The crystal surface cut parallel to the (4 3 $\bar{1}$) plane of WSi$_2$ (C11b structure, unreconstructed, vicinal to (110), second lowest-energy step-edge termination in PBEsol at chemical potentials midway between the elemental limits, least-coordinated atom Si (5 neighbours), 1 excess Si atom per period relative to bulk and terraces) was studied in r2SCAN+rVV10 on rescaled PBEsol geometries (remark: not checked against measurements), where its work function equals 4.66 eV.

When the (111) surface of Nb (Im-3m) is measured, the work function is 4.36 eV (bcc, single crystal, (111) face). The (111) surface of Nb [Im$\bar{3}$m] (16.2 Å thick slab, relaxed (1×1) surface, cleaved between atomic layers 0.95 Å apart) was studied in r²SCAN (remark: r2SCAN probably overstates the clean faces' magnetism), where its work function equals 3.88 eV.

Within r²SCAN, cleavage through a sheet of interstitial H in the (111) plane of Rh [Fm-3m] (15.99 H per nm² or 1 per primitive cell of the plane, neutral cell, cut between atomic planes 2.19 Å apart, with H on the relaxed surface after cleaving) is found to have a work function (of the face with H) of 5.25 eV.

The (110) surface of HfSi2 [Cmcm] (C49 structure, axes c < a < b, 17.7 Å slab, relaxed in the 1×1 cell, cut between atomic planes 0.70 Å apart, with Si outermost on both sides) was studied in r²SCAN (remark: r2SCAN probably overstates the clean faces' magnetism; may depend on the slab's thickness; the slab may have begun to change phase, so it may depend on the thickness), where its work function (the lower of its 2 distinct values) equals 4.34 eV and its work function (the higher of its 2 distinct values) equals 5.15 eV.